DFT results

BLYP predicts that K2NaGaH6 (Fm-3m) (remark: doubtful: it includes the strain energy of another functional's geometry) has a ΔE_mix vs. Fm-3m K3GaH6 and Fm-3m Na3GaH6 of -63.17 meV per atom.